First-principles data

Q: What does the RPA on the spins' coupling (on r2SCAN+U's orbitals) give for trigonal Ca$_2$MnF$_6$ (P$\bar{3}$m1) (remark: too small to rank the orders)?
A: The lead of parallel spins by the RPA is -4 meV per magnetic atom.

Task: estimate the the RPA on the spins' coupling (on r2SCAN+U's orbitals) result for monoclinic Li$_2$CrF$_6$ (P2$_1$/c) (remark: too small to rank the orders).
Answer: lead of parallel spins by the RPA 0.0 meV per magnetic atom